A sheet of Zr3TiSe2Te6 [P2/m] (2 layers) was studied in DFT (LDA), where its work function Φ equals 5.18 eV.
Within DFT-HSE06, Sr2Mg2Zn3CuSi4 [Cm] is found to have an enthalpy of formation of -0.25 eV per atom.
Within GFN1-xTB (tight binding), a neutral vacancy on the oxygen sublattice (site 2 of 3) in NbTi3O8 [Immm] (36 atoms/cell) is found to have a density of states N(E) averaged over approximately EF ± 0.4 eV of 0.737 states/eV per atom.
Mercury at the indium position in InGaSb2 [C222] (site fraction 1/8) was studied in vdW-DF-cx, where its density of states N(E) averaged over approximately EF ± 0.4 eV equals 0.392 states/eV per atom.
Within DFT-r2SCAN, the (0 0 1) surface plane of VPd2NiGe2 [P-4m2] (film 19.9 angstroms in thickness) (remark: doubtful: it includes the strain energy of another functional's geometry) is found to have a surface energy γ of 0.88 J m-2.
Within PBEsol0, CsH2SI [P21/m] is found to have a theoretical maximum bandgap in the neighbourhood of the Fermi energy of 5.400 eV and a theoretical energy gap between occupied and unoccupied states of 5.400 eV.
Within DFT-r2SCAN, the (001) surface of Fe4Al3 [I4/mmm] (9.8 Å film) (remark: doubtful) is found to have a spin polarization P close to the Fermi level of -9.02 %.
Within DFT (LDA), the (0 1 0) surface plane of CuTiGe [Pnma] (film 9.5 angstroms in thickness) is found to have a theoretical band gap of 0.00 eV.
Within DFT-PBEsol, GaAl7Sb4As4 [Pmm2] is found to have a me* of 0.10 m_e.
Within PET-OMat-S (machine-learned potential), LaCoPdP2 [P4/nmm] is found to have an atomic volume of 16.3 Å^3/atom.
SnWSe4 [P2/m] was studied in LDA+SOC, where its theoretical band gap equals 0.00 eV.
The (100) surface of Y6In5Ga [Cmmm] (7.8 Å film) was studied in vdW-DF3-opt2, where its work function Φ equals 3.94 eV.
P substituting for As (site 1 of 3) in In8N3As5 [Pmm2] (1 in 10) was studied in DFT-r2SCAN, where its unit-cell parameter a equals 3.999 Å, its cell parameter along the b axis equals 16.16 Å, its lattice parameter c equals 5.634 Å, its avg. dopant–NN distance (4 neighbors) equals 2.589 Å and its relative change in mean atomic volume equals -0.593 %.
Within DFT-HSE06, Ca2LaBiO6 [R-3] is found to have a unit-cell parameter a of 5.992 Å and a lattice parameter c of 14.74 Å.
The (110) surface of YZrZn2 [P4/mmm] (9.6 Å film) was studied in MS-PBEl, where its work function Φ equals 3.38 eV.
Within DFT-PBEsol, neutral antisite nickel on the palladium sublattice (next to 4 Fe, 3 Ni, 3 Pd and 2 Pt) in Fe3PtPd3Ni5 [Pm] (24-atom simulation cell, with respect to the elemental phases) is found to have a formation enthalpy of 0.03 eV.